Simulation summary

Within scalar-relativistic r²SCAN, the lithium–arsenic neutral-atom pair in isolation (lowest electronic state found, relative to the separate atoms) (remark: not checked against measurements) is found to have an interatomic potential at 0.35 Å of 573.6 eV, an interatomic potential at 0.4 Å of 419.0 eV, an interatomic potential at 0.45 Å of 313.4 eV, an interatomic potential at 0.5 Å of 236.8 eV, an interatomic potential at 0.6 Å of 136.6 eV and an interatomic potential at 0.7 Å of 80.84 eV.
the argon–tin neutral-atom pair in isolation (lowest electronic state found, relative to the separate atoms) was studied in scalar-relativistic PBE0 (remark: not checked against measurements), where its interatomic potential at 1.2 Å equals 71.51 eV, its interatomic potential at 1.3 Å equals 49.48 eV, its interatomic potential at 1.4 Å equals 34.11 eV, its interatomic potential at 1.5 Å equals 23.43 eV, its interatomic potential at 1.6 Å equals 16.07 eV and its interatomic potential at 1.8 Å equals 7.559 eV.